HCOOH* → COOH* + H* on Ru(0001) with 1.3 chd per nm², 1.59 nm² cell, chd: 1,3-cyclohexadiene by rev-vdW-DF2 (remark: this method missed its lab check on clean surfaces' barriers; the search may have missed a lower arrangement of the layer; any barrier to entering the layer is left out) => ETS − E(gas-phase reactant) -0.61 eV
amorphous InGaZnO4 with 6.9 OH per nm², band of the W-O stretch of OH bonded to Ga and W (mixed with the bend of OH bonded to Ga and In; one mode per cell) at the reacting site before the step O-H* + O-WF5* → (O)2WF4* + HF (earlier: WF6 binds at O-H and loses F as HF), 1.2 nm² cell by r2SCAN+rVV10 (remark: one small patch, and a learned potential made the glass) => mean bond length ⟨r⟩ of the stretching bonds 2.053 Å, longitudinal Cartesian force constant between the bonded atoms 7.8 eV/Å², band composition (share of the assigned motion) 17 %